DFT results

Crystal; Case; Functional; Remark; Result
bare W(110); "MoCl5 adsorbed on a full inhibitor layer of acetone (bound by acetone → C3H5O* + ½ H2; 4.7 per nm²), less one molecule per cell,, 1.48 nm² cell, gas at 10 Pa"; transition-state theory on r2SCAN+rVV10; "not checked against measurements; the inhibitors move aside, over an unknown barrier; with estimated vibrations"; log10 θ_eq of the intact molecule at 400 °C, neglecting reactions 0.0
TiN (100), bare; "Mo(CO)6 adsorbed on a full inhibitor layer of butanal (bound by butanal → C4H7O* + ½ H2; 5.6 per nm²), less one molecule per cell,, at a gas pressure of 10 Pa, in a 1.78 nm² simulation cell"; transition-state theory on rev-vdW-DF2//r2SCAN+rVV10; "not checked against measurements; with estimated vibrations"; log10 θ_eq of the intact molecule at 250 °C, neglecting reactions -10.1